crystal; system; method; remark; result
bilayer of GaSe-type GaInSe2 (Se-In-Ga-Se from the bottom) on ZrSe2 sliding from AbC AccA to AbC BaaB stacking; site letters run upward, cations lowercase and anions uppercase, layers constrained to equal in-plane lattice constants; r²SCAN+rVV10; "not checked against measurements; the shear stress is rough"; peak interlayer shear stress (out of AbC AccA stacking) 328 MPa
180°-twisted (antiparallel) SnS2 bilayer whose stacking slides from AbC AcB to AbC BaC; under a normal load of 4 GPa, stacking sequence read from the bottom, uppercase = anion; optB86b-vdW; not checked against measurements; peak interlayer shear stress 1154 MPa